First-principles data

Within r2SCAN meta-GGA, W substituting for Mo at the (114)[1-10] symmetric tilt grain boundary in C11b MoSi2 (one solute atom per 0.81 nm²) (remark: not checked against measurements) is found to have a solute binding energy at the most stable site relative to a substitutional site in bulk MoSi2, negative if bound of 0.02 eV.

Within r2SCAN meta-GGA, Mn substituting for Si at the coincidence interface of tetragonal MoSi2(110) with N-terminated TiN(111) (one solute atom per 0.71 nm², matched at 4:9 surface cells, rotated by 0.1°, TiN strained by 0.9% and 0.6%) (remark: not checked against measurements; an idealized interface, with no sites tried inside the TiN; the solute relaxes over 1 Å off that site) is found to have a solute binding energy at the most stable site relative to a substitutional site in bulk MoSi2, negative if bound of -1.40 eV.

Within r2SCAN meta-GGA, an Si-site Sb substitution at the coincidence interface joining tetragonal MoSi2(110) to O-terminated α-quartz-type SiO2(0001) (area per solute 1.59 nm², supercell with 9:7 surface cells, rotation angle 19°, in-plane strains in SiO2 of 4.4% and 4%) (remark: not checked against measurements; an idealized interface, with no sites tried inside the SiO2; the partner has distorted) is found to have a solute binding energy at the most stable site relative to a substitutional site in bulk MoSi2, negative if bound of -1.87 eV.